First-principles data

Fe at the Σ3 symmetric tilt boundary with (112) boundary plane and [1-10] tilt axis in fcc Cu, one solute atom per 0.63 nm² by PBEsol (remark: only its sign in r2SCAN was checked against measurements) => Rice-Wang change in the work of separation per solute atom (negative if embrittling) (solute at its most stable site on either fracture surface) -0.02 eV
Ar at the (10-11)[1-210] symmetric tilt grain boundary in hcp Ru, one solute atom per 0.66 nm² by r²SCAN (remark: only its sign was checked against measurements) => Rice-Wang change in the work of separation per solute atom (negative if embrittling) (solute at its most stable site on either fracture surface) -8.11 eV, change in the work of separation per area (solute at its most stable site on either fracture surface) -1.98 J/m²